formula & space group & theory & softest optical mode frequency at q = 0 (negative if unstable) [1/cm] \\
\hline
trigonal HfS$_{3}$SeV & P3m1, #156 & r²SCAN+D3(BJ) & 23.83 \\